Calculated properties

r²SCAN+rVV10 run on CsMgBi [Pnma], (101)-oriented surface finished: IP = 2.39 eV
DFT (r2SCAN) run on Sr2FeTiO6 [I4/m], (211)-oriented surface finished: IP = 5.39 eV
DFT (r2SCAN) run on Rb2Pd3S4 [Fmmm], (001)-oriented surface finished: IP = 3.73 eV
r²SCAN+rVV10 run on AgGa(CO3)2 [R-3], (0001)-oriented surface finished: IP = 4.90 eV